1. hexagonal ZnIr5Co2 (P-6m2, #187): r²SCAN (remark: the magnetic order is undecided) largest atomic moment 2.17 μB, magnetisation 0.55 T, size of the spin polarisation at Fermi level 4 %, lead of parallel spins over the best other order 2 meV per magnetic atom
2. monoclinic In8Ag2As7Te3 (C2, #5): r²SCAN net magnetic moment 0.00 μB per atom
3. cubic AsS3 (I2_13, #199): r²SCAN+rVV10 shear modulus 9 GPa, Young's modulus 23 GPa
4. CuNiO2 (R-3m), (01-12) surface: r²SCAN (remark: on (01−12), O next to Ni, H to Ni and O) barrier to splitting adsorbed H2O in r2SCAN 0.37 eV, transition-state energy for splitting H2O in r2SCAN -0.21 eV
5. Pt2Ti9N8 (I4/mmm): r²SCAN density 7.71 g/cm³, energy above competing phases 87 meV/atom, cohesive energy 6.54 eV/atom, states at Fermi level 0.40 per eV per atom
6. monoclinic AlMg2CaSrLiN4 (P2_1/m, #11): r²SCAN electronic permittivity by r2SCAN 5.07
7. tetragonal PbAg5F8 (I-4, #82): r²SCAN density 7.65 g/cm³, energy above competing phases 22 meV/atom, cohesive energy 3.19 eV/atom, states at Fermi level 0.38 per eV per atom
8. monoclinic Ir2SnTe2S (Pm, #6): r²SCAN+rVV10 formation energy -0.43 eV per atom
9. Al2CoO4 spinel: r²SCAN+U lead of parallel spins over the best other order -11 meV per magnetic atom
10. monoclinic RbMg6BF16 (C2/m, #12): r²SCAN shear modulus 21 GPa, Young's modulus 55 GPa
11. CuGaW2O8 (P2/c): HSE06 calculated band gap 2.02 eV
12. CaHf3N5 (Cmcm): r²SCAN shear modulus 95 GPa, Young's modulus 243 GPa
13. hexagonal Cs2B3C15 (P6_3/mmc, #194): r²SCAN bulk modulus 91 GPa
14. pyrochlore Ti2La2O7 (Fd-3m, #227), (110) facet: r²SCAN surface energy 1.38 J/m²
15. monoclinic CuB2O4 (P2_1/c, #14): r²SCAN mean surface energy of the equilibrium shape 0.60 J/m², share of the equilibrium shape on its main form of face 26 %, flatness of the equilibrium shape 1.66, elongation of the equilibrium shape 1.07, sphericity of the equilibrium shape 0.88, formation energy of a 5 nm particle -1.952 eV per atom
16. TiO(NO3)2 (Fdd2): r²SCAN+U+rVV10 net magnetic moment 0.00 μB per atom
17. monoclinic InScNa2S4 (P2/m, #10): r²SCAN density 3.36 g/cm³, energy above competing phases 18 meV/atom, cohesive energy 4.09 eV/atom
18. monoclinic WLaBaNaO6 (P2_1, #4): r²SCAN+U calculated least direct gap 3.97 eV
19. orthorhombic CaBa2H6 (Cmce, #64): r²SCAN density 3.14 g/cm³, cohesive energy 2.81 eV/atom
20. LiInHfS4 (P4122), (110) surface: r²SCAN+rVV10 ionization potential 6.34 eV
21. orthorhombic NiScP (Pnma, #62), neutral nickel vacancy (V_Ni), nickel-rich environment: r²SCAN formation energy 1.07 eV
22. tetragonal WMnBa2O8 (I-4, #82): r²SCAN volume 16.3 Å³ per atom
23. triclinic Ta48Ge15Sb (P1, #1): r²SCAN volume 17.4 Å³ per atom
24. HfPd2Zn (I4/mmm), neutral Pd vacancy: r²SCAN with the RPA's correction energy of a vacancy of Pd with the RPA's correction 2.43 eV
25. triclinic Ti2BaCs8O9 (P-1, #2): r²SCAN net magnetic moment 0.00 μB per atom
26. monoclinic SnBaO2 (P2_1/c, #14): r²SCAN volume 19.8 Å³ per atom
27. Zr2Nb2Si4Sb2SeS (P4mm): r²SCAN formation energy -0.85 eV per atom
28. Mg2SnGeN4 (Pc): HSE06 formation energy -0.49 eV per atom
29. SrTa2O6 (Pbcn), (010) surface, against: SiC: band alignment (HSE06, as a correction to r²SCAN) (remark: about 0.6 eV less on a face of like energy) barrier for holes from cubic SiC by HSE06 2.02 eV
30. trigonal InCdAu13Ni2Mg (P3, #143): r²SCAN formation energy -0.10 eV per atom
31. hexagonal AlTiPt2 (P6_3/mmc, #194): r²SCAN calculated band gap 0.00 eV
32. Ge17Se2 (P-3m1): r²SCAN+rVV10 mean surface energy of the equilibrium shape 0.47 J/m², share of the equilibrium shape on its main form of face 71 %, flatness of the equilibrium shape 4.45, elongation of the equilibrium shape 1, formation energy of a 5 nm particle 0.102 eV per atom